Simulation summary

[r²SCAN] V2Co2Au [P4/mbm]: average interband contribution to Im(ε) in the 800–2500 nm range = 44
[r²SCAN] tantalum carbide (Ta₃C₂) [R-3m]: average interband contribution to Im(ε) in the 800–2500 nm range = 30